Computed values

Crystal; Case; Theory; Remark; Transition level above valence band of bixbyite In2O3 (+2/0) [eV]
an O vacancy near the interface of amorphous Al2O3 on bixbyite In2O3(001); 1.9 Å into the amorphous Al2O3 from interface 1; TASK; "one site in one model; one charge is only metastable; includes a wider rearrangement of the stack; a lower structure may be missing; the same calculation in HSE06 missed its lab check"; 3.93